{"compound": "Cu2CdSiS2Se2", "space_group": "Fmm2", "system": "(110) surface, 13.9 Å film", "method": "PBEsol", "ionization energy [eV]": 5.5}
{"compound": "Sc2Rh5B2Si", "space_group": "P4/mbm", "system": "Ga substituting for B, 1 in 8", "method": "N12", "density of states within about 0.4 eV of the Fermi level [states/eV per atom]": 0.303}
{"compound": "L12 TaRh3", "space_group": "Pm-3m", "system": "Sb substituting for Ta, 1 in 8", "method": "TM", "substitution energy [eV]": 0.9}
{"compound": "Co5CuTi4", "space_group": "P4/mmm", "method": "EAM (force field)", "remark": "doubtful: it relaxed to a cell whose proportions differ from the given one's by over 8%", "shear modulus (Hill average) [GPa]": 33.62, "Young's modulus (Hill average) [GPa]": 93.03, "elastic constant C11 [GPa]": 139.4, "elastic constant C12 [GPa]": 128.1, "elastic constant C13 [GPa]": 130.8, "elastic constant C33 [GPa]": 140.0}
{"compound": "Al2Cu3GaSe6", "space_group": "C2", "system": "S at the Se position (S_Se) (site 4 of 6), 1-in-12 replacement", "method": "PBE0", "theoretical widest gap near the Fermi level [eV]": 2.663, "theoretical gap between filled and empty levels [eV]": 2.663}
{"compound": "MgCd4Se2Te3", "space_group": "R3m", "system": "(11-20) surface, 8.9 Å film", "method": "SCAN", "remark": "doubtful: it includes the strain energy of another functional's geometry", "surface energy [J/m2]": 0.3}
{"compound": "Cl6MnRh", "space_group": "C2", "system": "ultrathin sheet, thickness 1 layer", "method": "MS-PBEl", "largest spin moment on one atom [μB]": 3.791}
{"compound": "Ga8S5Se3", "space_group": "P1", "system": "Cl at the Se position (Cl_Se) (site 1 of 3), 1-in-6 replacement", "method": "HSE06+D3(BJ)", "theoretical widest gap near the Fermi level [eV]": 0.944}
{"compound": "Al4CrHf", "space_group": "Pmma", "system": "neutral missing Cr atom (v_Cr), 24-atom supercell, elemental reference states", "method": "PBEsol", "defect formation energy [eV]": -0.1}
{"compound": "K3NbSe2Te2", "space_group": "Fmm2", "method": "PET-OMat-S (machine-learned potential)", "energy of formation [eV/atom]": -1.0}
{"compound": "In8Mg2Ni", "space_group": "P4/mmm", "system": "neutral B in an interstitial position (B_i), 33-atom supercell, elemental reference states", "method": "HSE06", "remark": "doubtful: it includes the strain energy of another functional's geometry", "defect formation energy [eV]": 2.1}
{"compound": "Pd7Sn8", "space_group": "P2/m", "method": "LDA", "density of states within about 0.4 eV of the Fermi level [states/eV per atom]": 0.390}
{"compound": "AgB2CuS4", "space_group": "I-4", "method": "MACE-MPA-0 (machine-learned potential)", "volume [Å³/atom]": 15}
{"compound": "ReS8VW2", "space_group": "Imm2", "method": "DSH", "theoretical band gap [eV]": 1.0}
{"compound": "Mo3Ru4W", "space_group": "P-6m2", "system": "(11-20) surface, 5.5 Å thick film", "method": "AM05", "remark": "doubtful: it includes the strain energy of another functional's geometry", "surface energy [J/m2]": 3.2}
{"compound": "Al3CuGe2Mg3", "space_group": "P31m", "system": "Bi at the Ge position (Bi_Ge), 1-in-6 replacement", "method": "HSE06", "density of states within about 0.4 eV of the Fermi level [states/eV per atom]": 0.238}
{"compound": "Cd4Mg2SeTe5", "space_group": "Pmm2", "system": "Cu at the Mg position (Cu_Mg) (site 2 of 2), 1-in-4 replacement", "method": "PBEsol", "substitution energy [eV]": 2.2}
{"compound": "Ga2PtZr2", "space_group": "P4/mbm", "system": "Nb at the Zr position (Nb_Zr), 1-in-12 replacement", "method": "MACE-MPA-0 (machine-learned potential)", "substitution energy [eV]": 0.9}
{"compound": "HfSnZr", "space_group": "P4/nmm", "system": "(001) surface, 7.9 Å thick film", "method": "r2SCAN", "work function [eV]": 3.7}
{"compound": "CoNi5Pt6", "space_group": "Cmmm", "system": "(010) surface, 17.1 Å thick film", "method": "r2SCAN", "density of states within about 0.2 eV of the Fermi level [states/eV per atom]": 1.010, "spin polarisation near the Fermi level [%]": -65.92, "largest spin moment on one atom [μB]": 2.237}
{"compound": "Al4Mg2Sr3", "space_group": "C2/m", "system": "(010) surface, 9.6 Å thick film", "method": "HISS", "theoretical band gap [eV]": 0.0}
{"compound": "Cl10K4ORe2", "space_group": "Fmmm", "system": "Al at the Re position (Al_Re), 1-in-4 replacement", "method": "PBEsol", "remark": "not the ground state", "substitution energy [eV]": -3.7}
{"compound": "Au4Nb", "space_group": "I4/mmm", "system": "(101) surface, 11.4 Å thick film", "method": "SOGGA", "work function [eV]": 4.8}
{"compound": "Nb3Se8W", "system": "ultrathin sheet", "method": "rev-vdW-DF2", "density of states within about 0.4 eV of the Fermi level [states/eV per atom]": 0.550}
{"compound": "LiNbO3-type MgTiO3", "space_group": "R3c", "system": "Ge substituting for Mg, 1 in 8", "method": "LDA", "remark": "doubtful: it includes the strain energy of another functional's geometry", "substitution energy [eV]": 4.6}
{"compound": "CoCu2O5Si", "space_group": "C2/m", "method": "MS-PBEl", "net moment [μB/atom]": 0.3}
{"compound": "LaPdPt2Si2", "space_group": "P-3m1", "method": "HSE06", "density of states within about 0.2 eV of the Fermi level [states/eV per atom]": 0.375}
{"compound": "RbFeGaF6", "space_group": "P312", "system": "neutral O interstitial, 27-atom cell", "method": "BLYP", "theoretical widest gap near the Fermi level [eV]": 1.010, "theoretical gap between filled and empty levels [eV]": 0.000}
{"compound": "Sc3Ag3Te2Se4", "space_group": "C2/m", "method": "PBEsol", "shear modulus (Hill average) [GPa]": 24.42, "Young's modulus (Hill average) [GPa]": 65.54, "energy of mixing from ScAgTe2 and ScAgSe2 in the P-3m1 structure [meV/atom]": 8.037, "Poisson's ratio (Hill average)": 0.342, "longitudinal speed of sound in a polycrystal [km/s]": 3.987, "transverse speed of sound in a polycrystal [km/s]": 1.954}
{"compound": "Ba4CaZn", "space_group": "P4/mmm", "system": "(101) surface, 8.0 Å thick film", "method": "LDA", "work function [eV]": 2.6}
{"compound": "Al2N6NbW3", "space_group": "P1", "system": "neutral missing N atom (v_N) (site 4 of 4), 36-atom host supercell", "method": "r2SCAN+SOC", "density of states within about 0.4 eV of the Fermi level [states/eV per atom]": 0.279}
{"compound": "AsNb4P3", "space_group": "Pmm2", "system": "Ti at the Nb position (Ti_Nb) (site 1 of 6), 1-in-16 replacement", "method": "HSE06", "remark": "doubtful: it includes the strain energy of another functional's geometry", "substitution energy [eV]": 0.0}